Calculated properties

Compound & Symmetry & System & Functional & Remark & Workfunction [eV] \\
\hline
Hf$_{2}$SnSe$_{5}$Te & Cm & 2D slab, N = 2 layers & DFT-LDA & doubtful & 5.68 \\
TaNi$_{6}$Cu$_{5}$ & P2/m & (001) face, film thickness 18.4 Å & r2SCAN meta-GGA & - & 4.85 \\
BaAuGa$_{2}$ & Cmcm & (001) face, film thickness 14.4 Å & DFT (PBEsol) & - & 3.31 \\
ZrNi$_{2}$Si$_{2}$ & I4/mmm & (100) face, film thickness 7.5 Å & r2SCAN meta-GGA & - & 4.62 \\
Mg$_{3}$Y$_{3}$Au$_{2}$Ga & P$\bar{6}$2m & (10$\bar{1}$0) face, film thickness 19.7 Å & r2SCAN meta-GGA & - & 3.32 \\
ZrNiGe & Pnma & (100) face, film thickness 13.0 Å & HSE06 hybrid DFT & - & 4.45 \\
Ti5Pd3 & P4/mmm & (110) surface, 8.2 Å film & vdW-DF2 & - & 3.74 \\
Ca2Mg3Zn & P63/mmc & (10-10) surface, 5.3 Å film & r2SCAN meta-GGA & - & 3.09 \\
Ba3SrCa2 & P4/mmm & (110) surface, 13.2 Å film & vdW-DF3-opt2 & - & 2.60 \\
IrNiSi$_{4}$ & R$\bar{3}$m & (11$\bar{2}$0) face, film thickness 3.9 Å & DFT (PBEsol) & - & 4.78 \\
CaMg$_{2}$Rh & Pnma & (010) face, film thickness 11.7 Å & optPBE-vdW & - & 3.45 \\
Y$_{2}$Zn$_{6}$Ge$_{3}$ & P$\bar{6}$2m & (10$\bar{1}$0) face, film thickness 19.4 Å & r²SCAN+rVV10 & - & 3.88 \\
Pt$_{3}$Al$_{2}$ & P6$_{3}$/mmc & (0001) face, film thickness 13.0 Å & SOGGA & - & 4.91 \\
Ti$_{3}$FeN & Cmcm & (110) face, film thickness 5.7 Å & r2SCAN meta-GGA & - & 2.99 \\
PtV$_{2}$Te$_{6}$ & - & substitutional antimony impurity at the tellurium site (next to 1 Pt and 2 V) in a sheet, substituted fraction x = 1/18 & HSE06 hybrid DFT & - & 5.22 \\
Sc$_{3}$IrO & R$\bar{3}$c & (10$\bar{1}$0) face, film thickness 5.3 Å & HSE06 hybrid DFT & - & 3.11 \\
LaIrZn & P-6m2 & (11-20) surface, 10.8 Å film & DFT (PBEsol) & - & 3.47 \\
BaAu$_{3}$Bi$_{3}$ & P6$_{3}$/m & (0001) face, film thickness 9.6 Å & r2SCAN meta-GGA & - & 4.02 \\
BaRuP & P4/nmm & (100) face, film thickness 8.1 Å & DFT (PBEsol) & - & 3.03 \\
FePd$_{2}$Cu & I4/mmm & (100) face, film thickness 5.8 Å & HISS & doubtful & 4.38 \\
NiCu$_{3}$ & I4/mmm & (100) face, film thickness 7.1 Å & r²SCAN+rVV10 & - & 4.73 \\
Nb3Al2C & P4132 & (001) surface, 7.1 Å film & DFT-LDA & - & 4.17 \\
CrCo$_{4}$ & I4/m & (001) face, film thickness 5.2 Å & r2SCAN meta-GGA & doubtful: the cells may be in different spin or electronic states, so their differences needn't come from the stated change & 4.13 \\
Ta$_{2}$NbCN$_{2}$ & P3m1 & (11$\bar{2}$0) face, film thickness 7.4 Å & r2SCAN meta-GGA & - & 4.44 \\
Sr$_{2}$PdGe$_{2}$ & C2/m & (010) face, film thickness 6.6 Å & DFT (PBEsol) & - & 3.36 \\
Mg5TiIr6 & - & (001) film, about 13 Å thick ({110} on the underlying cubic axes), with In for the outermost Mg & r2SCAN meta-GGA & - & 4.29 \\
TaRuCu$_{2}$ & I4/mmm & (100) face, film thickness 9.1 Å & r2SCAN meta-GGA & - & 4.51 \\
Mn$_{3}$Ni$_{2}$ & P4/mmm & (110) face, film thickness 7.8 Å & HSE06 hybrid DFT & - & 3.88 \\
Hf$_{3}$Nb$_{2}$C$_{3}$N$_{2}$ & I4/mmm & (110) face, film thickness 9.0 Å & HSE06 hybrid DFT & - & 2.89 \\
CoNi$_{2}$Al$_{2}$ & I4/mmm & (001) face, film thickness 21.5 Å & DFT (PBEsol) & - & 4.88 \\
ScTi$_{2}$N$_{2}$ & Immm & (010) face, film thickness 6.2 Å & r2SCAN meta-GGA & - & 3.09 \\
Ru$_{2}$CuAl$_{3}$ & P4/nmm & (100) face, film thickness 4.2 Å & DFT (PBEsol) & - & 4.62 \\